Calculations on Ru2NiSi2 (I4mm, #107) with r²SCAN (remark: doubtful: the average over energy may be far from the value at the Fermi level itself, and can even change the other way) yield a density of states within about 0.2 eV of the Fermi level of 0.741 states/eV per atom. Calculations on Pb2Y2ZnW2O12 (R-3) with r²SCAN yield a computed band gap of 2.94 eV. Calculations on Ga3S4 (C2/m, #12) with r2SCAN+D4 yield a density of states within about 0.2 eV of the Fermi level of 0.162 states/eV per atom. Calculations on YPdAl5 (P4/mmm, #123) with LDA+U yield a volume of 17.6 Å³/atom.